At the GFN1-xTB (tight binding) level, GeSi11 (space group P-4m2) shows a bulk elastic modulus of 83 GPa.

At the PET-OMAD-S (machine-learned potential) level, tetragonal La-Ta-Nb-Ir compound LaTaNbIr₂ (space group I4̄m2, #119) shows a formation energy per atom of -0.5 eV per atom.

At the DFT-r2SCAN level, monoclinic yttrium aluminum indium oxide (Y₂AlInO₆) (space group Cm, #8) (under biaxial strain of -3% in the (100) plane, other dimensions fixed) (remark: without LO-TO splitting) shows a highest-frequency Γ mode without LO–TO splitting of 804 cm^-1.

According to SOGGA, hexagonal La-Rh-Zn compound LaRh₂Zn₃ (space group P6/mmm, #191) has a formation energy per atom of -0.5 eV per atom.

At the DFT-HSE06 level, chalcopyrite CuGaS₂ (+0.75% biaxial strain parallel to (001)) shows a calculated E_gap of 2.1 eV. Experiment gives unstrained CuGaS2 (I-42d) a band gap of 2.43 eV.

According to PBEsol+D3(BJ), MgZn7O8 (space group P3m1) (remark: doubtful: it includes the strain energy of another functional's geometry) has a formation energy per atom of -1.6 eV per atom.

According to PET-OMAD-S (machine-learned potential), CdZn5S3Te3 (space group P3m1) has a formation energy per atom of -0.5 eV per atom.

According to DFT-HSE06, trigonal magnesium rhodium oxide (MgRh₂O₆) (space group P3̄1m, #162) has a lowest Γ-point phonon frequency excluding acoustic modes (imaginary reported as negative) of 166.0 cm^-1.

According to SCAN, tetragonal Hf-Nb-Zn-In compound HfNbZnIn (space group P4mm, #99) (remark: doubtful: it includes the strain energy of another functional's geometry) has a formation energy per atom of -0.2 eV per atom.

At the DFT-PBEsol level, orthorhombic mercury zinc telluride (HgZn₂Te₃) (space group C222₁, #20) shows a bulk elastic modulus of 47 GPa.

At the DFT-PBEsol level, trigonal Ge₃C (space group P3m1, #156) shows a ρ(300 K) of 46 μΩ-cm.

At the PET-OMat-S (machine-learned potential) level, monoclinic SnGeSe₄ (space group C2, #5) (uniaxial strain ∥ [100]: -1%) shows a volume of 32 A^3/atom.

According to DFT-PBEsol, In2SnSe5 (space group P1) has a formation energy per atom of -0.3 eV per atom.

According to DFT-PBEsol, monoclinic Fr₂CsI₃Cl₆ (space group C2/m, #12) has a highest zone-center phonon frequency of the computed cell of 264.1 cm^-1 and an enthalpy of mixing ΔH_mix from the R3̄m end members FrICl₂ and CsICl₂ of 0.131 meV per atom.

According to DFT (LDA), triclinic barium zinc mercury arsenide (Ba₄Zn₃HgAs₄) (space group P1, #1) (remark: doubtful: it includes the strain energy of another functional's geometry) has a formation energy per atom of -0.8 eV per atom.

At the DFT-HSE06 level, tetragonal Au-Ag-In-Sn compound Au₂AgIn₂Sn (space group P4̄m2, #115) (-2.25% biaxial strain parallel to (001)) (remark: doubtful) shows an E_strained − E_unstrained of 5.436 meV per atom.